Computed values

## A7 elemental antimony, neutral H interstitial, simulation box of 32 atoms
DFT-PBE results
remark: doubtful
DOS within ~0.4 eV of E<sub>F</sub>: 0.255 states/eV per atom